Calculated properties

crystal; system; functional; remark; result
β-Si3N4; hydrogen in an interstitial position paired with boron at the silicon position, μ_tot(q = -1) = 1 μB, μ_tot(q = -2) = 0 μB, q = -1 in a metastable atomic configuration; DFT-r2SCAN; "it has rearranged away from the named sites; one charge is never the lowest (negative U); the pair isn't bound at some charges; such values missed their lab check"; "E(q = -1, Req of q = -2) − E(q = -1, Req of q = -1) 0.66 eV; SHR in charge state -1, from the geometry of charge state -2 8.0; effective phonon energy at charge -1, -1/-2 configuration coordinate 70 meV; E(q = -2, Req of q = -1) − E(q = -2, Req of q = -2) 0.88 eV; SHR in charge state -2, from the geometry of charge state -1 10; effective phonon energy at charge -2, -1/-2 configuration coordinate 80 meV"
m-HfO2; palladium at the hafnium position, total spin moment of 2 μB in the +2 charge state and 1 μB in the +1 charge state; DD-r2SCAN; such values missed their lab check; "E(q = +2, Req of q = +1) − E(q = +2, Req of q = +2) 1.02 eV; SHR in charge state +2, from the geometry of charge state +1 34; effective phonon energy at charge +2, +2/+1 configuration coordinate 24 meV; E(q = +1, Req of q = +2) − E(q = +1, Req of q = +1) 1.01 eV; SHR in charge state +1, from the geometry of charge state +2 32; effective phonon energy at charge +1, +2/+1 configuration coordinate 25 meV"
diamond cubic Si; indium substitutional paired with a gold substitutional, total spin moment of 2 μB in the 0 charge state and 1 μB in the -1 charge state; DD-r2SCAN; "the spin is unsure; such values missed their lab check"; "E(q = 0, Req of q = -1) − E(q = 0, Req of q = 0) 0.13 eV; SHR in charge state 0, from the geometry of charge state -1 8.8; effective phonon energy at charge 0, 0/-1 configuration coordinate 14 meV; E(q = -1, Req of q = 0) − E(q = -1, Req of q = -1) 0.13 eV; SHR in charge state -1, from the geometry of charge state 0 9.0; effective phonon energy at charge -1, 0/-1 configuration coordinate 14 meV"